Within r²SCAN, the gold germanide AuGe in Pmma (spin-unpolarized) is found to have a crystallographic density Dx of 10.90 g/cm3 and an electronic density of states at the Fermi level N(EF) of 0.279 per eV per atom.

Within r²SCAN, Ca₆La₆ScGa₆Al₆Hf₆SbO₄₈ in P1 is found to have a bulk modulus K of 137 GPa.

Cu2B2TeSe3 in P21 was studied in HSE06 (remark: without LO-TO splitting), where its top zone-centre optical mode equals 637 cm^-1.

Within a learned potential, Reuss's bound at 300 K, on a structure that the potential relaxed and DFT didn't, HfTaCo intermetallic in Fmmm is found to have a Reuss bulk modulus at 300 K from a machine-learning interatomic potential of 167.0 GPa.

The (610) surface of yttrium indium nitride YIn₁₁N₁₂ in Pmc2₁ was studied in r2SCAN+rVV10, where its surface energy equals 1.61 J m⁻².

Within r²SCAN, the tantalum cobalt silicide Ta₄CoSi in P4/mcc is found to have a crystallographic density Dx of 14.22 g/cm3, a decomposition energy ΔEd (compound minus competing phases) of 25 meV atom⁻¹, a cohesive energy (E_coh) of 7.28 eV per atom and an electronic density of states at the Fermi level N(EF) of 0.71 per eV per atom.

Sc2Hf5N8 in I4/mmm was studied in r²SCAN, where its absolute reflectance anisotropy between polarizations at 633 nm equals 2 points, its average interband ε2 from 800 to 2500 nm equals 1.1, its volume-normalized absorption cross-section of a small spherical particle in water, averaged over λ = 700–1350 nm equals 30.1 μm² per μm³ and its volume-normalized absorption cross-section of a small spherical particle in water, averaged over λ = 400–700 nm equals 7.2 μm² per μm³.

the zirconium niobium nitride ZrNbN in P4/nmm was studied in isotropic Eliashberg theory in PBEsol, where its Tc (isotropic Migdal–Eliashberg) equals 5.8 K.

Within r²SCAN, the sodium copper oxide NaCu₂O₃ in Pmmn is found to have a formation energy of -0.97 eV per atom.

Within Meep, on r2SCAN with the gap of HSE06, TlGa3Al4I16 in P1 is found to have an extinction ratio of the wire grid at 193 nm of 45.6 dB and a wire-grid transmittance T at λ = 193 nm of 28 %.

BiCuTe2 in P3m1 was studied in r²SCAN, where its crystallographic density Dx equals 7.39 g/cm3, its decomposition energy ΔEd (compound minus competing phases) equals 39 meV atom⁻¹ and its cohesive energy (E_coh) equals 2.84 eV per atom.

Within r²SCAN, MgGeP₂ in P-4m2 is found to have a volume per atom of 22.0 Å^3/atom.

the scandium titanium nitride Sc₁₂Ti₅N₁₈ in P-1 was studied in r²SCAN, where its bulk modulus K equals 216 GPa.

the indium fluoride InF₃ in R-3c was studied in r²SCAN, where its hole effective mass in the lightest direction equals 5.20 m₀, its mh* along the heaviest direction equals 6.39 m₀, its energy separation between the VBM and the opposite-spin valence band edge equals 0.00 eV and its vertical energy spacing from the valence band edge to the next band below equals 0.07 eV.

the lead lutetium oxide Pb₄Lu₂O₇ in P2₁ was studied in r²SCAN, where its crystallographic density Dx equals 8.81 g/cm3, its decomposition energy ΔEd (compound minus competing phases) equals 47 meV atom⁻¹ and its cohesive energy (E_coh) equals 5.27 eV per atom.

Within r²SCAN, the (10-11) surface of D019 Co₃Pt is found to have a surface energy of 2.36 J m⁻².